DFT results

Crystal & Symmetry & System & Theory & Remark & Result \\
\hline
TiSnSe4 & Pmn21 & sheet, 4 layers & optB88-vdW & - & energy of cleavage 0.38 J/m2 \\
C4 Hf2 Mo1 Ti1 (010) & C2/m, monoclinic & 6.3 Å thick layer & DFT (PBE) & doubtful: it includes the strain energy of another functional's geometry & surface energy σ 3.15 J/m2 \\
Mo3 Ta2 & Fmmm, orthorhombic & - & DFT (PBE) & - & atomic volume 16.7 Å³/atom \\
Ag3In & P-6m2 & (11-20) surface, 6.1 Å film & r²SCAN+SOC & doubtful & DOS within ~0.2 eV of E_F 0.350 states/eV per atom \\